{"formula": "InGaZnO4 (amorphous, quench rate = 3 K/ps)", "case": "O atom (bonded to 1 Ga and 3 Zn; 2.93 Å from the defect) at an O vacancy (charge 0; the missing O was bonded to 2 Ga and 2 Zn; nearest metals Ga at 1.5 Å, Zn at 1.8 Å, Zn at 1.9 Å, Ga at 2.4 Å and Zn at 3.5 Å)", "xc": "HSE06 on r²SCAN geometries", "remark": "such values missed their lab check; a learned potential made the glass", "¹⁷O NMR quadrupolar coupling parameter C_Q [MHz]": -4.05}